Calculated properties

formula; symmetry; case; functional; remark; result
CoNiSi2; Pmm2; -; r2SCAN; -; "density of states within about 0.2 eV of the Fermi level 0.240 states/eV per atom; mean Fermi velocity 5.250 10⁵ m/s; spin polarisation near the Fermi level -27.59 %; largest spin moment on one atom 0.538 μB"
Al2GeSiO7; Cm; -; PBEsol; -; energy of formation -2.61 eV/atom
arsenic; -; Se on a lattice site in a sheet, in-plane ε_xx = ε_yy = +2%, 1/32 substitution; HSE06+D3(BJ); doubtful; net spin moment of the cell 1 μB
SnGe4STe4; Cm; Sb at the Te position (site 4 of 4), 1/12 substitution; PET-OMAD-S (machine-learned potential); doubtful: it includes the strain energy of another functional's geometry; substitution energy 0.53 eV
InSc2Y2N5; R3m; Pb at the In position, 1/4 substitution; r2SCAN; -; "theoretical widest gap near the Fermi level 0.847 eV; theoretical gap between filled and empty levels 0.000 eV"
Ge5SiN8; R-3m; neutral N vacancy (next to 4 Ge), 28-atom cell, from the pure elements; PBEsol; -; defect formation energy 2.81 eV
ordered Ge1.5Si1.5N4; P-6; neutral Ge vacancy, periodic cell with 28 atoms; HSEsol; doubtful; "theoretical widest gap near the Fermi level 2.100 eV; net spin moment of the cell 4 μB"
Si5C; I-4m2; (100) surface, 3.6 Å thick hydrogen-passivated film; PBEsol+D3(BJ); doubtful: it includes the strain energy of another functional's geometry; surface energy relative to the bulk and H2 molecules 0.078 J/m²
PbSnTe2; R-3m; neutral Te-on-Pb antisite, 28-atom cell; HSE06; -; largest spin moment on one atom 0.000 μB
Zn4CdMgO6; P2/m; neutral antisite Cd on the Zn sublattice (site 2 of 2), 24-site supercell, all Δμ = 0 relative to the elemental phases; r2SCAN; doubtful: it includes the strain energy of another functional's geometry; defect formation energy 1.40 eV
Ni7Si4; P-6m2; -; PBEsol; doubtful: the average over energy may be far from the value at the Fermi level itself, and can even change the other way; density of states within about 0.4 eV of the Fermi level 0.503 states/eV per atom
iron rhodium; -; (110)-oriented film, roughly 11 Å in thickness, outermost Fe sites occupied by Mg; PBEsol; -; net moment 1.35 μB/atom